Formula; Case; Theory; Result
reactant adduct in the vapor-phase ligand-exchange step ZnCl₂ + SiH(CH₃)₃ → ZnHCl + SiCl(CH₃)₃; multiplicity: singlet; ωB97X-D3(BJ); "length of the Zn–Cl bond that is cleaved in the reaction 2.13 angstrom; Mayer bond order for the zinc–chlorine bond that undergoes cleavage in the reaction 1.01; length of the Si–H bond that is cleaved in the reaction 1.53 angstrom; Mayer bond order for the silicon–hydrogen bond that undergoes cleavage in the reaction 0.71; r(Zn–H) for the bond made in the reaction 1.90 angstrom; Mayer bond order (MBO) of the Zn–H bond created during the reaction 0.23"
transition state for the gas-phase ligand-exchange reaction Ti(CH₃)Cl₃ + Zn(C₂H₅)₂ → Ti(C₂H₅)(CH₃)Cl₂ + Zn(C₂H₅)Cl; on the singlet potential energy surface; ωB97X-D3(BJ); "d(Zn–Cl) of the forming bond 2.38 angstrom; Mayer bond index for the forming Zn-Cl bond 0.46"